Simulation summary

amorphous InGaZnO4 of low density (4.75 g/cm³), In atom (neighbours O at 1.99, 2.05, 2.09 and 2.11 Å; nearest metal In at 3.21 Å; 3.85 Å from the defect) at interstitial H (charge +1; as a hydroxyl; nearest metals Ga at 2.4 Å, In at 2.7 Å, Ga at 3.3 Å, Zn at 3.5 Å and Ga at 3.7 Å); r2SCAN (remark: such values missed their lab check, which had only other elements; a learned potential made the glass); QCC C_Q for In-115 -318 MHz; η (EFG) 0.71